With HSE06 hybrid DFT, we obtain for Cu$_{2}$CoTeO$_{6}$ [No. 15] a sizes of the largest moments within atomic spheres (Co) of 2.56 μB and a sizes of the largest moments within atomic spheres (Cu) of 0.75 μB.
With r2SCAN meta-GGA, we obtain for Ge7Si25 [P1] an elastic constant (C45) of 13.4 GPa, an elastic constant (C46) of 0.0 GPa and an elastic constant (C56) of 0.0 GPa.
Calculations on Ni$_{7}$UO$_{2}$(BO$_{4}$)$_{2}$(BO$_{3}$)$_{2}$ [No. 58] with r²SCAN+U yield a bulk over shear modulus of 2.08, a longitudinal sound speed of 7.06 km/s, a transverse sound speed of 3.82 km/s, a mean sound speed of 4.26 km/s, a Debye temperature of 598 K and a minimum lattice thermal conductivity of 1.8 W/(m K).
Calculations on Y$_{3}$Zn$_{2}$In$_{9}$ [No. 71] with r2SCAN meta-GGA yield an absorption of a small sphere in water (400 to 700 nm) of 11 μm²/μm³ and an absorption of a small sphere in water (700 to 1350 nm) of 3.3 μm²/μm³.
With r2SCAN meta-GGA, we obtain for Hf$_{2}$CoNi [No. 123] a colour CIELAB (L*) of 73, a colour CIELAB (a*) of 0.00, a colour CIELAB (b*) of 4 and a colour CIELAB (C*) of 4.
With r²SCAN+rVV10 shifted to the HSE06 gap, we obtain for C3H10NBr [P21/m] an onset of direct absorption at 1 per μm of 6.39 eV, a calculated onset above band gap of 0.01 eV, an onset of direct absorption at 10 per μm of 6.61 eV, a direct absorption at 589 nm of 0.00 per μm and an efficiency of an ideal solar cell 0.5 μm thick by direct absorption of 0.0 %.
Calculations on Zr$_{2}$ON$_{2}$ [No. 1] with r2SCAN meta-GGA yield a hole mass (at 18° from [1−1−1]) of 1.1 m_e, a hole mass (at 19° from the normal to the ab plane) of 1.4 m_e and a hole mass (at 2° from [110]) of 6.2 m_e.
Calculations on SrCaIrSi [No. 160] with r²SCAN+rVV10 yield a plasma frequency of 4.44 eV, a rms Fermi velocity of 5.46 ×10⁵ m/s, a resistivity times mean free path of 14.5 ×10⁻¹⁶ Ω m², a lowest plasma frequency of 2.34 eV, a highest plasma frequency of 5.18 eV and a resistivity times mean free path along best axis of 11.1 ×10⁻¹⁶ Ω m².
Calculations on Li$_{15}$(NH)$_{7}$(NH$_{2}$) [No. 7] with r2SCAN meta-GGA yield a r2SCAN gap without the coupling of 3.10 eV.
With r2SCAN meta-GGA, we obtain for RhZn3Ga [P213] an elastic constant (C11) of 187 GPa, an elastic constant (C12) of 102 GPa and an elastic constant (C44) of 53.0 GPa.
With r²SCAN shifted to the HSE06 gap, we obtain for Cs$_{4}$Mg$_{2}$PbSn [No. 38] a refractive index at long wavelengths of 3.25, an electronic permittivity of 10.6, a refractive index at 589 nm of 2.91, a birefringence at long wavelengths of 0.620, a birefringence at 589 nm of 1.205 and an onset of direct absorption at 1 per μm of 0.94 eV.
Calculations on ScTi$_{2}$Mn$_{9}$ [No. 166] with r2SCAN meta-GGA (remark: metallic, and in good metals electrons carry most of the heat) yield a bulk over shear modulus of 0.92, a longitudinal sound speed of 5.35 km/s, a transverse sound speed of 3.56 km/s, a mean sound speed of 3.90 km/s, a Debye temperature of 470 K and a minimum lattice thermal conductivity of 1.1 W/(m K).